## Hf0.5Zr0.5O2:Sr (Pca2₁, 3.12% cation-site substitution, 1.56% of O sites vacant for charge balance), (001) film at 0% biaxial strain, one quasi-random Zr16Hf15SrO63 cell, uniform polarization reversal through the tetragonal structure
r2SCAN+rVV10 results
remark: not checked against measurements
switching barrier: 58.6 meV per formula unit
energy of the reversed state relative to the start, with the dopants left in place: 29.6 meV per formula unit
spontaneous polarization (half the charge switched along c): 48.5 μC/cm²

## polar orthorhombic (Pca21) HfO2 with Sc on 12.5% of the cation sites and compensating vacancies on 3.12% of the O sites, (001) film at 0% biaxial strain, one quasi-random Hf28Sc4O62 cell, uniform polarization reversal through the tetragonal structure
r²SCAN results
remark: not checked against measurements; the tetragonal structure is distorted
switching barrier: 59.8 meV per formula unit
energy of the reversed state relative to the start, with the dopants left in place: 23.4 meV per formula unit
spontaneous polarization (half the charge switched along c): 41.8 μC/cm²

## ZrO2:Zn (Pca2₁, 3.12% cation-site substitution, 1.56% of O sites vacant for charge balance), (001) film at +2% biaxial strain, one quasi-random Zr31ZnO63 cell, lowest unconstrained path found for polarization reversal in 32 formula units
DFT-LDA results
remark: not checked against measurements; the path passes a structure below both polar states
switching barrier: 15.8 meV per formula unit

## Hf0.25Zr0.75O2:Al (Pca2₁, 6.25% cation-site substitution, 1.56% of O sites vacant for charge balance), stress-free, one quasi-random Zr23Hf7Al2O63 cell, uniform polarization reversal with the polar and spacer layers swapping roles
HSE06 on r2SCAN+rVV10 geometries results
remark: not checked against measurements
switching barrier: 31.2 meV per formula unit

## wurtzite ZnO with 33.3% Mn on the cation sublattice, stress-free, one quasi-random Zn32Mn16O48 cell, uniform polarization reversal through the layered hexagonal structure
DFT-LDA results
remark: not checked against measurements; an electronic state is unsure; a structure has almost no gap, so the k-mesh may be too coarse
switching barrier: 91.2 meV per formula unit
energy of the reversed state relative to the start, with the dopants left in place: 0.2 meV per formula unit

## Mg/Ge co-substituted wurtzite AlN with cation-site fractions of 8.33% Mg and 8.33% Ge, stress-free, one quasi-random Al40Mg4Ge4N48 cell, uniform polarization reversal through the layered hexagonal structure
GGA-PBEsol results
remark: not checked against measurements
switching barrier: 196.7 meV per formula unit
energy of the reversed state relative to the start, with the dopants left in place: 2.2 meV per formula unit
spontaneous polarization (half the charge switched along c): 133.0 μC/cm²

## polar Pca2₁ phase of Hf0.5Zr0.5O2 with 6.25 cat.% Al and 3.12 cat.% W, stress-free, one quasi-random Zr15Hf14Al2WO64 cell, uniform polarization reversal with the polar and spacer layers swapping roles
GGA-PBEsol results
remark: not checked against measurements; another path to the same state is lower
switching barrier: 54.1 meV per formula unit

## polar orthorhombic (Pca21) Hf0.5Zr0.5O2 with N on 3.12% of the anion sites and compensating vacancies on 1.56% of the O sites, (111) film at +2% biaxial strain, one quasi-random Hf16Zr16O61N2 cell, lowest unconstrained path found for polarization reversal in 32 formula units
HSE06 on r2SCAN+rVV10 geometries results
remark: not checked against measurements
switching barrier: 28.3 meV per formula unit

## wurtzite GaN with Li on 4.17% of the cation sites and Hf on 8.33% of the cation sites, stress-free, one quasi-random Ga42Hf4Li2N48 cell, uniform polarization reversal through the layered hexagonal structure
HSE06 on r2SCAN+rVV10 geometries results
remark: not checked against measurements
switching barrier: 368.8 meV per formula unit

## wurtzite Al0.75Sc0.25N with Be on 2.08% of the cation sites and O on 2.08% of the anion sites, stress-free, one quasi-random Al35Sc12BeN47O cell, lowest unconstrained path found for polarization reversal in 48 formula units
r²SCAN results
remark: not checked against measurements
switching barrier: 64.6 meV per formula unit

## Ca/Ti co-substituted wurtzite Al0.67Sc0.33N with cation-site fractions of 4.17% Ca and 4.17% Ti, stress-free, one quasi-random Al28Sc16Ti2Ca2N48 cell, uniform polarization reversal through the layered hexagonal structure
GGA-PBEsol results
remark: not checked against measurements; probably an upper bound
switching barrier: 43.9 meV per formula unit

## wurtzite AlN with Zn on 4.17% of the cation sites and O on 4.17% of the anion sites, stress-free, one quasi-random Al46Zn2N46O2 cell, lowest unconstrained path found for polarization reversal in 48 formula units
r²SCAN results
remark: not checked against measurements
switching barrier: 86.5 meV per formula unit

## B/La co-substituted wurtzite AlN with cation-site fractions of 12.5% B and 12.5% La, stress-free, one quasi-random Al36B6La6N48 cell, lowest unconstrained path found for polarization reversal in 48 formula units
r2SCAN+rVV10 results
remark: not checked against measurements
switching barrier: 32.8 meV per formula unit

## polar Pca2₁ phase of ZrO2 with 6.25 cat.% La and 3.12 cat.% W, stress-free, one quasi-random Zr29La2WO64 cell, uniform polarization reversal with oxygen crossing the cation planes, through Pbcm
r2SCAN+rVV10 results
remark: not checked against measurements
switching barrier: 122.6 meV per formula unit
energy of the reversed state relative to the start, with the dopants left in place: 2.6 meV per formula unit
spontaneous polarization (half the charge switched along c): 67.1 μC/cm²

## wurtzite ZnO with 25% Ca on the cation sublattice, (0001) film at +3% biaxial strain, one quasi-random Zn36Ca12O48 cell, uniform polarization reversal through the layered hexagonal structure
GGA-PBEsol results
remark: not checked against measurements
switching barrier: 72.0 meV per formula unit
energy of the reversed state relative to the start, with the dopants left in place: 2.8 meV per formula unit
spontaneous polarization (half the charge switched along c): 56.2 μC/cm²

## wurtzite ZnO doped with Zr (2.08% of cation sites), charge-compensated by cation vacancies (2.08% of cation sites), stress-free, one quasi-random Zn46ZrO48 cell, uniform polarization reversal through the layered hexagonal structure
r²SCAN results
remark: not checked against measurements
switching barrier: 92.8 meV per formula unit
energy of the reversed state relative to the start, with the dopants left in place: 1.5 meV per formula unit
spontaneous polarization (half the charge switched along c): 79.1 μC/cm²

## Ca/Si co-substituted wurtzite GaN with cation-site fractions of 8.33% Ca and 8.33% Si, (0001) film at -2% biaxial strain, one quasi-random Ga40Ca4Si4N48 cell, lowest unconstrained path found for polarization reversal in 48 formula units
HSE06 on r2SCAN+rVV10 geometries results
remark: not checked against measurements
switching barrier: 96.0 meV per formula unit

## Hf0.5Zr0.5O2:Lu (Pca2₁, 6.25% cation-site substitution, 1.56% of O sites vacant for charge balance), (111) film at +2% biaxial strain, one quasi-random Hf15Zr15Lu2O63 cell, lowest unconstrained path found for polarization reversal in 32 formula units
r2SCAN+rVV10 results
remark: not checked against measurements
switching barrier: 23.1 meV per formula unit

## wurtzite ZnO with 8.33% Be on the cation sublattice, (0001) film at +1% biaxial strain, one quasi-random Zn44Be4O48 cell, uniform polarization reversal through the layered hexagonal structure
r²SCAN results
remark: not checked against measurements
switching barrier: 199.4 meV per formula unit
energy of the reversed state relative to the start, with the dopants left in place: 0.0 meV per formula unit
spontaneous polarization (half the charge switched along c): 83.2 μC/cm²

## Be/Si co-substituted wurtzite GaN with cation-site fractions of 8.33% Be and 8.33% Si, stress-free, one quasi-random Ga40Be4Si4N48 cell, lowest unconstrained path found for polarization reversal in 48 formula units
HSE06 on r2SCAN+rVV10 geometries results
remark: not checked against measurements
switching barrier: 95.9 meV per formula unit

## polar orthorhombic (Pca21) ZrO2 with Ge on 6.25% of the cation sites and Sn on 6.25% of the cation sites, stress-free, one quasi-random Zr28Ge2Sn2O64 cell, uniform polarization reversal with the polar and spacer layers swapping roles
GGA-PBEsol results
remark: not checked against measurements
switching barrier: 11.3 meV per formula unit
energy of the reversed state relative to the start, with the dopants left in place: -4.8 meV per formula unit
spontaneous polarization (half the charge switched along c): 39.8 μC/cm²

## polar orthorhombic (Pca21) Hf0.5Zr0.5O2 with Al on 3.12% of the cation sites, Gd on 3.12% of the cation sites and compensating vacancies on 1.56% of the O sites, stress-free, one quasi-random Hf15Zr15AlGdO63 cell, lowest unconstrained path found for polarization reversal in 32 formula units
r²SCAN results
remark: not checked against measurements
switching barrier: 28.3 meV per formula unit

## polar o-ZrO2 with 6.25% of the cations replaced by Al, placed by filling adjacent cation planes normal to its b axis in turn, and 1.56% of the O sites vacant for compensation, stress-free, Zr30Al2O63 cell, uniform polarization reversal through the tetragonal structure
DFT-LDA results
remark: not checked against measurements
switching barrier: 7.8 meV per formula unit
energy of the reversed state relative to the start, with the dopants left in place: -4.0 meV per formula unit
spontaneous polarization (half the charge switched along c): 40.9 μC/cm²

## wurtzite GaN with Be on 12.5% of the cation sites and Ge on 12.5% of the cation sites, stress-free, one quasi-random Ga36Be6Ge6N48 cell, uniform polarization reversal through the layered hexagonal structure
r2SCAN+rVV10 results
remark: not checked against measurements
switching barrier: 458.9 meV per formula unit
energy of the reversed state relative to the start, with the dopants left in place: 0.9 meV per formula unit
spontaneous polarization (half the charge switched along c): 138.2 μC/cm²